gaseous SiHCl3, name: trichlorosilane (TCS) by binary-encounter-Bethe (BEB) theory on G0W0 levels//ωB97X-D3(BJ) (remark: this method missed its lab check) → maximum total ionisation cross section by electron impact 13.0 Å²
polar orthorhombic (Pca21) HfO2 with La on 6.25% of the cation sites and compensating vacancies on 1.56% of the O sites, with the dopants filling adjacent cation planes in turn, normal to the polar phase's b axis, stress-free, Hf30La2O63 cell by PBEsol (remark: not checked against measurements) → calculated energy gap (counting any defect levels) 3.52 eV
acid hydrolysis of the Sc–N bond in the ScN cluster model Sc(OH)F(H2O)-NHSc(OH)2(H2O) by aqueous H3O⁺, 3 further explicit waters, etchant at 1 mol/L, hydrolysis by ωB97M-V/SMD//B3LYP-D4 (remark: this method missed its lab check; includes the metal's uptake of water; the metal may hold too few waters; forms with a further bridge, which can be much lower, were left out) → Gibbs free energy of association of the separated reactants into the reactant complex at 25 °C -133.2 kJ/mol, Gibbs free energy of the TS relative to separated reactants, Sc-N cleavage with H transfer, at 25 °C -75.5 kJ/mol, ΔG(separated reactants → product complex) at 25 °C -183.5 kJ/mol
a single Ag adatom on W(110) under 1.5% of biaxial compression by transition-state theory on r²SCAN+rVV10 (remark: not checked against measurements) → Γ_hop per path in the easiest direction at 25 °C 1.6e+08 s⁻¹, Γ_hop per path in the easiest direction at 100 °C 8.5e+08 s⁻¹, Γ_hop per path in the easiest direction at 250 °C 5.6e+09 s⁻¹, Γ_hop per path in the easiest direction at 400 °C 1.6e+10 s⁻¹
H in-diffusion at the Si-terminated (10-11) surface of hexagonal MoSi2, 1.4 H atoms/nm², from its most stable site on the surface to that up to 2.15 Å deep, no tunneling by RPBE + harmonic transition-state theory on rescaled rev-vdW-DF2 geometries and vibrations (remark: not checked against measurements) → decadic logarithm of the 200 °C rate coefficient in s⁻¹ 1.7, decadic logarithm of the 300 °C rate coefficient in s⁻¹ 3.8, decadic logarithm of the 400 °C rate coefficient in s⁻¹ 5.3
decomposition of SiH2Cl2* to SiHCl2* + H* over silicon-terminated tetragonal WSi2(112) with preadsorbed tungsten (18.5 atoms/nm²), 1.24 nm² cell by harmonic transition-state theory on optB88-vdW//rev-vdW-DF2 (remark: the same calculation in rev-vdW-DF2 missed its lab check on clean surfaces' barriers; the layer is metastable; only an estimate, as no saddle converged; may be too fast, as any rise to the separated fragments isn't counted; a reactant or product has no intact minimum; further bonds break past the saddle) → log10 of the reaction probability per incident gas molecule at 300 °C 0.0
rupture of the Si–O bond of Si(NH2)2(OH)-OSiH3 (a model cluster for silicon oxynitride) by a water molecule with the aid of H3PO4 in aqueous solution, 3 further explicit waters, etchant at 1 mol/L, associative path by ωB97M-V/C-PCM//B3LYP-D4 (remark: this method missed its lab check; the change with temperature is unreliable; probably overstates the barrier, as another protonated group would leave first) → decadic logarithm of the Eyring–Polanyi rate per bond in s⁻¹ at 80 °C with etchant at 1 mol dm⁻³ 3.7, decadic logarithm of the Eyring–Polanyi rate per bond in s⁻¹ at 160 °C with etchant at 1 mol dm⁻³ 5.3
rutile GeO2 (P42/mnm), Si on Ge's site next to a vacancy of Ge, charge -3, spin 1/2, about C1 symmetry, nucleus: O with 1 Si at 1.80 Å and 1 Ge at 1.93 Å, with the most spin by r²SCAN on HSE06 geometries → Voronoi spin population of the atom 0.777 electrons
silicon–bromine bond scission in SiH3-Br on reaction with HF2⁻ under aqueous conditions, 3 further explicit waters, etchant at 1 mol/L, associative path by ωB97M-V/SMD//B3LYP-D4 (remark: this method missed its lab check; no saddle was found, so a constrained structure stands in for it) → electronic energy of TS2 (Si-Br bond cleavage) relative to the separated reactants -81.7 kJ/mol
formation of Ru(CH2CHCHCH2)(CO)2* and CO* from Ru(CH2CHCHCH2)(CO)3* on ruthenium (0001) precovered with NH at an areal density of 7.5 × 10¹⁴ cm⁻², 1.59 nm² cell by harmonic transition-state theory on RPBE//rev-vdW-DF2 (remark: the layer has a lower arrangement that the search missed; may be too fast, as any rise to the separated fragments isn't counted) → decadic logarithm of the reactive sticking coefficient at 300 °C in the absence of blocking by the layer -9.2
a-InGaZnO (In:Ga:Zn = 1:3:6), Ga atom (bonded to 5 O; 2.77 Å from the defect) at interstitial H (charge -1; as a hydroxyl; nearest metals Ga at 2.5 Å, Zn at 2.7 Å, Ga at 2.8 Å, Zn at 2.9 Å and In at 2.9 Å) by r2SCAN (remark: not checked against measurements; a learned potential made the glass; metals trap two of the electrons, and in HSE06 such forms are almost never as stable as charge +1; includes a lasting rearrangement of the glass; without the cell's charged background, about 0.2 eV higher per unit of positive charge; with the core hole its sign may differ) → initial-state ΔBE(Ga 1s) vs. the Ga mean in the defect-free film -0.17 eV, ΔEB(Ga 1s, initial state) with respect to the same site in the defect-free cell -0.05 eV
amorphous gallium-zinc oxide (1:5 Ga:Zn), O atom (bonded to 1 Ga and 3 Zn; 3.00 Å from the defect) at an O vacancy holding one H (charge +1; as H on metal; the missing O was bonded to 2 Ga and 1 Zn; nearest metals Ga at 1.9 Å, Ga at 2.0 Å, Zn at 2.6 Å, Zn at 3.0 Å and Zn at 3.4 Å) by LAK on r²SCAN geometries (remark: such values missed their lab check; a learned potential made the glass; the sign means little, as η is near 1) → ¹⁷O quadrupolar coupling constant C_Q 3.22 MHz
B on Si's site with added H near the interface of pseudomorphic Si0.75Ge0.25 on Si(001), 3.4 Å into the Si0.75Ge0.25 from interface 1 by r2SCAN (remark: one site in one model; the passivant doesn't stay bonded at the defect; its rebonding leaves an atom further out short of a bond; not checked against measurements) → energy released on binding a free H atom, with the defect in charge state -1 both before and after 0.59 eV
alpha-quartz SiO2 (P3_221), Al–S complex (Al_Si–S_O), in its lowest form at each charge by r2SCAN (remark: the supercell may bias an open shell's anisotropy; not checked against measurements) → slope of the defect formation energy versus biaxial strain in the (001) plane (tensile positive) for charge state 0 -99 meV/%, minimum ∂E_form/∂ε over orientations, uniaxial tension along [100] with lateral relaxation, charge state 0 -77 meV/%, strain sensitivity of the defect formation energy under [100] uniaxial tensile stress, signed maximum over orientations (q = 0) -5 meV/%
GaN, Ca–Mg complex (Ca_Ga–Mg_Ga), in its lowest form at each charge by DD-r²SCAN (remark: not checked against measurements) → lowest eigenvalue of the elastic dipole tensor in charge state -1, with the Fermi level at the VBM (positive for lattice expansion) 15.2 eV, intermediate principal value of the elastic dipole tensor (positive = expansive) for charge state -1, Fermi level at the VBM 19.4 eV, maximum principal elastic dipole, charge -1, EF − E_VBM = 0 (positive for expansion) 19.7 eV
c-In2O3, substitutional Se impurity at the O site (Se_O), net spin 1 μB at charge +1 and 0 μB at charge 0 by HSE06 (remark: one charge is never the lowest (negative U); such energies were too low in their lab check) → vertical defect-to-conduction-band transition energy, initial charge 0 2.13 eV
h-BN (P63/mmc), B on N's site next to N on B's site, at the measured lattice, charge +1, spin 1/2, about Cs symmetry, nucleus: B with 3 N at 1.44 to 1.54 Å, 1.54 Å from the atom with the most spin by r²SCAN on HSE06 geometries (remark: in a test radical the isotropic part was over 25% off the all-electron value) → ¹¹B Fermi contact term A_iso -13.4 MHz, ¹¹B anisotropic hyperfine constant b (A∥ = a + 2b) 1.54 MHz
CdTe, substitutional Ge impurity at the Te site (Ge_Te) by HSE06 (remark: spin-orbit coupling matters here, and is left out; a charge may not be stable) → (+4/+2) CTL above the VBM 0.07 eV, (+4/+2) CTL below the CBM 1.50 eV, (-1/-2) CTL above the VBM 1.29 eV, (-1/-2) CTL below the CBM 0.29 eV
the reaction CH3CH2CH3* → CH3CH2CH2* + H* on Pt(111) by optB88-vdW//rev-vdW-DF2 (remark: not checked against measurements) → reaction energy at infinite separation of the adsorbed species -0.02 eV
ZrO2(-111) (monoclinic, clean surface), C atom (bonded to O and W; one of 5 alike) of intact adsorbed W(CO)6, coverage 0.75 per nm² by r²SCAN+rVV10 → carbon–oxygen bond length 1.17 Å, carbon–tungsten bond length 1.98 Å, vertical offset Δz from the highest non-H atom of the pre-adsorption surface 1.9 Å
C_O with added H near the a-Al2O3/a-InGa3Zn2O8 interface, 5.9 Å into the amorphous InGa3Zn2O8 from interface 1 by HISS (remark: one site in one model; includes a wider rearrangement of the stack; an unsure charge correction; the passivant doesn't stay bonded at the defect; its depth differs with its charge; not checked against measurements) → ΔE of the passivation reaction with H2 molecules as reference, EF = midgap of a-InGa3Zn2O8 (ΔE < 0 exothermic) -1.62 eV
Al(CH3)3_ad on the RhAl(110) facet terminated by both Al and Rh and already bearing CH2CHCH2 at a surface density of 3.0 nm⁻², 1.01 nm² cell by optB88-vdW//rev-vdW-DF2 (remark: the same calculation in rev-vdW-DF2 missed its lab check on clean surfaces) → E_ads (negative if bound) -1.16 eV, ΔΔE_ads vs. clean surface (positive = weaker binding) 0.27 eV
aqueous conversion of [Fe(C2H4NO2)3] (distorted octahedral, sextet, ligand bound by 3 amine N and 3 carboxyl O) to [Fe(C2H4NO2)2(C2H5NO2)(OH)] (octahedral, sextet, ligand bound by 2 amine N and 3 carboxyl O, protonated at amine N), balanced by liquid water; ligand, in any protonation state: glycinate by ωB97M-V/SMD//B3LYP-D4 with no outer waters (remark: not checked against measurements) → ΔG° at 25 °C 22.1 kJ/mol
gaseous Ni(vtms)(CO)3, name: tricarbonyl(vinyltrimethylsilane)nickel by binary-encounter-Bethe (BEB) theory on G0W0 levels//ωB97X-D3(BJ) (remark: not checked against measurements) → 8 eV total electron ionisation (EI) cross-section 0.0142 Å², 10 eV total electron ionisation (EI) cross-section 0.494 Å², 12 eV total electron ionisation (EI) cross-section 1.42 Å², 15 eV total electron ionisation (EI) cross-section 3.66 Å², 20 eV total electron ionisation (EI) cross-section 9.81 Å², 30 eV total electron ionisation (EI) cross-section 19.5 Å²
hexagonal Ti3SiC2 (P6_3/mmc), Ag_i diffusion by HSE06 on r²SCAN geometries (remark: not checked against measurements; a hybrid on so coarse a k-mesh is unreliable in a metal) → migration barrier within the (001) plane 0.05 eV
rutile TiO2 with 4 Al for Ti and 2 O vacancies in 12 formula units, one quasi-random cell, stress-free, space group Pm, the ideal rutile cell's axes a ≤ b by LDA (remark: the same calculation in r2SCAN+rVV10 missed its lab check; undoped rutile TiO2 comes out much too soft) → soft-mode fraction of the ionic dielectric constant along c 0.32
a shorted capacitor of polar (Pca21) Hf0.5Zr0.5O2 (001) between O-ended RuO2(100) electrodes, 8 cation planes thick, ordered alloy, rutile RuO2 strained to fit the film, abrupt single-domain model, polarization counted from cubic fluorite, with 1/2 O added and 1/2 H added for each outermost cation at its top interface, polarized away from the top interface, planes counted from the interface that the polarization points away from by r²SCAN+rVV10 (remark: not checked against measurements; the film became distorted at an interface) → Fermi-level density of states of cation layer 1 0.031 per eV per cation, Fermi-level density of states of cation layer 2 0.0020 per eV per cation, Fermi-level density of states of cation layer 3 0.00025 per eV per cation, Fermi-level density of states of cation layer 4 2.1e-05 per eV per cation, Fermi-level density of states of cation layer 5 1.8e-05 per eV per cation, Fermi-level density of states of cation layer 6 0.00017 per eV per cation
bare (110) face of InP, N atom (in C6H18N3Ti; bonded to 2 C and Ti; one of 2 alike) of the adsorbed product of the step Ti(NMe2)4 → Ti(NMe2)3* + NMe2*, coverage 0.68 per nm² by r²SCAN ΔSCF on r²SCAN+rVV10 geometries (remark: not checked against measurements; the product may have lower forms) → N 1s binding energy shift relative to N bonded to 2 C and Ti in gas-phase TDMAT 0.61 eV, initial-state part of the N 1s shift (relative to N bonded to 2 C and Ti in gaseous Ti(NMe2)4) 2.03 eV, final-state (screening) part of the N 1s shift (relative to N bonded to 2 C and Ti in gaseous Ti(NMe2)4) -1.42 eV
P6_3mc GaN with a substitutional Hf_Ga concentration of 6.1×10²⁰ cm⁻³ (1.39% of Ga sites), periodic array of neutral dopants, at the undoped r2SCAN lattice, no spin-orbit coupling by LAK on r²SCAN geometries (remark: the same calculation in HSE06 missed its lab check) → Fermi energy referenced to the VBM 3.647 eV, absorption-edge blueshift 1.068 eV, electron optical mass 0.377 m0, Drude plasma frequency 1.49 eV
amorphous-phase Ga2O3, O atom (bonded to 3 Ga; 2.41 Å from the defect) at an O vacancy (charge 0; the missing O was bonded to 3 Ga; nearest metals Ga at 1.4 Å, Ga at 1.8 Å, Ga at 2.2 Å, Ga at 2.8 Å and Ga at 3.0 Å) by r2SCAN (remark: such values missed their lab check; a learned potential made the glass) → ¹⁷O quadrupolar coupling constant C_Q 4.75 MHz, EFG tensor asymmetry 0.58
corundum (Al2O3), Co in an interstitial position (Co_i), charge +2, spin 3/2, about Ci symmetry, nucleus: Al with 6 O at 1.83 to 2.03 Å, 3.7 Å from the atom with the most spin, mean of 2 alike by r²SCAN on HSE06 geometries → ²⁷Al nuclear quadrupole coupling constant (NQCC) 2.56 MHz, Voronoi spin population of the atom 0.002 electrons
CH3CH(CH3)NCCH3* → CH3C(CH3)NCCH3* + H* step on the (101) face of Al/Cu-terminated θ-CuAl2 by harmonic transition-state theory on rev-vdW-DF2 (remark: this method missed its lab check on barriers) → base-10 logarithm of the forward reaction rate constant in s⁻¹ at 200 °C 0.3, base-10 logarithm of the forward reaction rate constant in s⁻¹ at 300 °C 2.5, base-10 logarithm of the forward reaction rate constant in s⁻¹ at 400 °C 4.0, log10(k_rev/s⁻¹) at 300 °C, per site at unit coverages 7.8